Al_Zr in monoclinic ordered ZrSe₀.₅S₁.₅ (space group C2/m) (site multiplicity 4, Wyckoff letter i, coordinates 0.25, 0, 0.12) was studied in r²SCAN+rVV10 with HSE06 band edges (remark: further charges may be stable), where its unpaired electrons (charge 0) equals 1 and its unpaired electrons (charge -1) equals 0.00.
Within DFT (r2SCAN), tetragonal Cu₂FeSnS₄ (110) (space group P-42m) (terminated by half a layer of Cu over S) is found to have a moment within spheres of topmost atoms (Fe) of 3.37 μB.
Within r²SCAN with HSE06 band edges, N on S's site in Li2CdSnS4 (space group Pmn21) (site 2a at 0 0.68 0.63, in the growth that favours it most) is found to have a formation energy with Fermi level in mid gap of 3.32 eV.
Within r²SCAN+rVV10 with HSE06 band edges, Caᵢ in olivine-type Ca₂SiSe₄ (remark: further charges may be stable) is found to have an emission width at 300 K (hole capture at charge 0) of 0.49 eV.
Within hybrid DFT (HSE06), In on Si's site next to interstitial Ni in diamond cubic Si (space group Fd-3m) is found to have a binding energy (positive if they attract) (In_Si(0) + Ni_i(0) + h⁺ → In_Si–Ni_i(+1)) of 0.74 eV, a binding energy (positive if they attract) (In_Si(0) + Ni_i(0) → In_Si–Ni_i(0)) of 0.62 eV and a binding energy (positive if they attract) (In_Si(-1) + Ni_i(0) → In_Si–Ni_i(-1)) of 0.10 eV.
orthorhombic ErPS (001) (space group Pnma) (terminated by 2 S over Er) was studied in DFT (r2SCAN), where its surface energy equals 0.53 J/m².
A dilute B solute on Ge's site in ZrGe2 (space group Cmcm) was studied in DFT (r2SCAN), where its heat of solution at saturation equals 1.49 eV and its change of volume equals -11.7 Å³ per solute atom.
Within r²SCAN+rVV10 with HSE06 band edges, orthorhombic C₁₀H₈CdN₆S₂ (space group Cmce) (remark: only lower bounds) is found to have a n type limit below conduction band of 0.44 eV.
An electron trapped by its own lattice distortion in orthorhombic CsAsSe₂ (space group Pbca) was studied in r²SCAN+rVV10, where its trapping energy equals 0.20 eV, its level below conduction band equals 1.02 eV, its distortion energy equals 0.82 eV and its hopping barrier equals 0.20 eV.
Within r²SCAN with HSE06 band edges, Ag vacancy in Ag2Zr(SeO3)2F2 (space group Cmce) (site 8e at 0.25 0.23 0.25, in equilibrium with the phases into which the crystal would decompose) (remark: further charges may be stable) is found to have a formation energy with Fermi level at valence band top (charge -1) of 1.63 eV.
Within r²SCAN+rVV10 with HSE06 band edges, Va_Ge in monoclinic GeAsSe (space group C2/m) (growth conditions most conducive to defect formation) is found to have a formation energy with Fermi level at valence band top (charge 0) of 1.73 eV, a formation energy with Fermi level at valence band top (charge -1) of 2.71 eV and a formation energy with Fermi level at valence band top (charge -2) of 3.60 eV.
triclinic AgTa₂F₁₂ (001) (space group P-1) (terminated by F over F and TaF, from the bulk band edges) was studied in r²SCAN+rVV10, where its electron affinity equals 8.12 eV.